At the DFT (r2SCAN) level, Al2SiTe in Pna21 shows an energy of formation of -0.19 eV/atom. At the vdW-DF3-opt2 level, MgTe₂ in No. 164 shows a density of 5.37 g/cm³, an energy above competing phases of 268 meV/atom and a states at Fermi level of 0.82 per eV per atom. At the r2SCAN+rVV10 level, Cs₂ZnTe₂ in No. 72 shows a volume of 41.9 Å³/atom. At the DFT (r2SCAN) level, the (20-21) surface of Zr3O in P6322 shows a work function of 3.17 eV. At the DFT (r2SCAN) level, a SrCaMgTeO₆(110) slab in No. 7 shows a surface energy of 1.37 J/m2. According to DFT-PBEsol, Mg16S15Br in I-43m has an energy of formation of -1.34 eV/atom. At the the study of adsorption in HSE06+D4 (starting from r2SCAN's structures) level, an In₂Mo₃O₁₂(010) slab in No. 60 shows an adsorption energy of OH by HSE06+D4 of 2.14 eV. At the DD-RSH-CAM with spin-orbit coupling level, AgZn2AlS4 in I-42m shows a computed band gap of 3.80 eV. According to DD-r2SCANH with spin-orbit coupling, Be₂Si₂As₃P in No. 5 has an excess of the least direct gap over the band gap by DD-r2SCANH of 0.08 eV. At the DFT (r2SCAN) level, AuSi₁₅C₁₆ in No. 217 shows a density of 3.96 g/cm³, an energy above competing phases of 179 meV/atom and a cohesive energy of 6.20 eV/atom. At the hybrid DFT (HSE06) level, Hf₂₄SnSi₇O₆₄ in No. 111 shows a computed band gap of 6.17 eV. At the DFT (r2SCAN) level, a dilute Pd dopant in Ti₃Si in No. 194 shows a heat of solution of Pd of -1.23 eV, a heat of solution of Pd at saturation of 0.14 eV and a change of volume by one atom of Pd of 2.9 Å³. According to DFT (r2SCAN), BiInSeS2 in Pnma has a density of 6.06 g/cm³, an energy above competing phases of 14 meV/atom and a cohesive energy of 3.21 eV/atom. According to r2SCAN+rVV10, the (013) surface of Cs2AgNbSe4 in Fddd has a surface energy of 0.26 J/m2. According to hybrid DFT (HSE06), Mg₈Al₈PO₈N₇ in No. 1 has a net moment of 0.00 μB/atom. According to DFT (r2SCAN), Nd₅Te₇ in No. 12 has an elongation of the equilibrium shape of 1.03, a flatness of the equilibrium shape of 1.092, a share of the equilibrium shape on its main form of face of 56 %, a mean surface energy of the equilibrium shape of 0.42 J/m², a formation energy of a 5 nm particle of -1.583 eV per atom and a sphericity of the equilibrium shape of 0.86. According to DFT (r2SCAN), CuPt-ordered GaAlAs2 in R3m has a binding energy of a hydrogen-like donor of 9.2 meV, an orbital radius of a hydrogen-like donor of 66.5 Å and a static permittivity that screens a point charge of 11.8. According to r2SCAN, against HSE06's band edges, a vanadium atom occupying a copper lattice site in Cu₂GeTeS₂ in No. 44 has a peak of the defect's emission of 0.74 eV and a defect's classical barrier to capture of 1.19 eV. At the r2SCAN+rVV10 level, Pr2LuBi3 in P-3m1 shows a bulk modulus of 58 GPa. At the DFT (r2SCAN) level, Ga₂Te₃ in No. 9 shows a volume of 32.1 Å³/atom. According to r2SCAN+rVV10, Cu2GaAlO4 in P-3m1 has a bulk modulus of 186 GPa. At the a search for surface states (r2SCAN) level, TbMoB4 in Pbam (remark: may differ on a face or cut of like energy; 4f levels left out) shows a computed part of the gap that surface states fill of 0.27 eV. According to DFT (LDA), CuGeSiP₃ in No. 8 has a shear modulus of 56 GPa and a Young's modulus of 141 GPa. According to HSE06+D3, AsTe₁₆Se₇O₅₆ in No. 8 has a computed band gap of 0.00 eV. At the r2SCAN+rVV10 level, the (001) surface of Bi3O2S3 in I4/mmm shows an ionization energy of 4.74 eV. According to DFT (r2SCAN), HfMoSb4 in Cm has a shear modulus of 68 GPa and a Young's modulus of 164 GPa. At the r2SCAN, with a core hole level, Li₄C₃ in No. 12 (element: C) shows a mean C 1s binding energy with a core hole of 283.08 eV and a range of the C 1s binding energies over the sites of 2.34 eV. At the DFT (r2SCAN) level, Zr₂RuAl₃ in No. 194 shows a shear modulus of 93 GPa and a Young's modulus of 230 GPa. According to DFT (r2SCAN), Ca₂TiO₄ in No. 139 has a volume of 12.4 Å³/atom. According to DFT (r2SCAN), Zr₂Cd₃ in No. 139 has an energy of formation of -0.14 eV/atom. According to r2SCAN+rVV10, CdP₂ in No. 33 has a density of 4.19 g/cm³, an energy above competing phases of -29 meV/atom and a cohesive energy of 2.99 eV/atom. As measured, it has a density of 4.19 g/cm³ (α, single crystal, directly measured density). According to DFT (r2SCAN), a Pd₅CdSe(001) slab in No. 123 has an adsorption energy of H by r2SCAN of -0.81 eV, an adsorption energy of CO by r2SCAN of -1.886 eV and an adsorption energy of H less that of CO by r2SCAN of 1.08 eV.